Crystal, Space group, Method, Result
NiAl, No. 198, SevenNet-l3i5 (machine-learned potential), lowest zone-centre optic mode frequency (negative when imaginary) 149.8 cm⁻¹
CuC2NH2I, No. 2, r²SCAN+D3(BJ), formation energy from the elements -0.12 eV per atom